DFT results

crystal & space group & case & functional & remark & result \\
\hline
trigonal ordered WS$_{0.5}$Se$_{0.5}$Te & P3m1 & neutral Te-on-W antisite (TeW) (next to 3 S and 3 Te), 24-atom cell & rev-vdW-DF2 & doubtful & total spin magnetic moment of the cell 0.216 μB; largest local magnetic moment (spin contribution) 0.041 μB \\
rhombohedral AgHF$_2$ & R-3m & neutral interstitial F ($\mathrm{F_{i}}$), 52-atom cell & DFT (PBEsol) & - & total spin magnetic moment of the cell 0.966 μB; largest local magnetic moment (spin contribution) 0.083 μB \\
Mg5Se2Te3 & C2/m & neutral Mg vacancy (site 3 of 3), 40-atom cell & DFT (r2SCAN) & doubtful: the moment doesn't fit the electron count, so bands are partly filled on this k-mesh & total spin magnetic moment of the cell 0.777 μB; largest local magnetic moment (spin contribution) 0.075 μB \\
Sr2SnS4 & Ama2 & Cl substituting for S (5-fold site), 12.5% Cl & PBEsol+D3 & - & total spin magnetic moment of the cell 0.957 μB; largest local magnetic moment (spin contribution) 0.177 μB \\
monoclinic Al$_2$GaB$_2$N$_5$ & Cm & Mg substituting for Al (MgAl) (site 1 of 2), 25% Mg & rSCAN & doubtful & total spin magnetic moment of the cell 0.000 μB; largest local magnetic moment (spin contribution) 0.000 μB \\
2H-CrSe$_2$ & - & I substituting for Se (ISe), under +1% of biaxial strain in the (0001) plane, 25% I & MS2 & doubtful: the moment doesn't fit the electron count, so bands are partly filled on this k-mesh & total spin magnetic moment of the cell 4.748 μB; largest local magnetic moment (spin contribution) 2.502 μB \\
monoclinic ordered Mg$_{0.2}$Zn$_{0.8}$O & Cm & neutral Zn-site vacancy (VZn) (site 4 of 4), 30-atom cell & DFT (LDA) & - & total spin magnetic moment of the cell 2 μB; largest local magnetic moment (spin contribution) 0.319 μB \\
TiSnS4 & P-3m1 & Bi substituting for S (next to 3 Ti), under -1.2% of biaxial strain in the (0001) plane, 1 in 16 & r²SCANh & doubtful & total spin magnetic moment of the cell 1 μB \\
monoclinic K$_2$Se$_3$ & Cc & Sb substituting for Se (SbSe) (5-fold site), 1 in 18 & DFT (LDA) & doubtful: the moment doesn't fit the electron count, so bands are partly filled on this k-mesh & total spin magnetic moment of the cell 0.840 μB; largest local magnetic moment (spin contribution) 0.369 μB \\
CdSbS2Br & C2/m & neutral Sb vacancy, 30-atom cell & DFT (PBE) & doubtful & total spin magnetic moment of the cell 0.952 μB \\
alpha-titanium nitride iodide & - & neutral antisite iodine on the titanium sublattice, 24-atom cell & PBE+D3(BJ) & doubtful & total spin magnetic moment of the cell 0.223 μB; largest local magnetic moment (spin contribution) 0.030 μB \\
hexagonal ordered InSe$_{0.5}$S$_{0.5}$ & P-6m2 & Bi substituting for Se (BiSe), 1 in 8 & DFT (LDA) & doubtful: the moment doesn't fit the electron count, so bands are partly filled on this k-mesh & total spin magnetic moment of the cell 0.556 μB; largest local magnetic moment (spin contribution) 0.257 μB \\
rhombohedral Co$_2$Ta & R-3m & neutral Co-site vacancy (VCo) (site 2 of 2), under +1% of biaxial strain in the (111) plane, 24-atom cell & DFT (PBEsol) & doubtful & total spin magnetic moment of the cell 0.738 μB \\
trigonal Mn$_2$Na$_{14}$O$_9$ & P-3 & neutral Na-site vacancy (VNa) (site 1 of 3), 25-atom cell & DFT (r2SCAN) & - & total spin magnetic moment of the cell 9 μB; largest local magnetic moment (spin contribution) 4.355 μB \\
rhombohedral ScAgS$_2$ & R3m & neutral Sc-site vacancy (VSc), 28-atom cell & MS2 & doubtful: the moment doesn't fit the electron count, so bands are partly filled on this k-mesh & total spin magnetic moment of the cell 0.559 μB; largest local magnetic moment (spin contribution) 0.046 μB \\
trigonal Al$_3$PAs$_2$ & P3m1 & Sn substituting for Al (SnAl) (next to 3 As and 1 P), 8.33% Sn & DFT (LDA) & doubtful & total spin magnetic moment of the cell 0.000 μB; largest local magnetic moment (spin contribution) 0.000 μB \\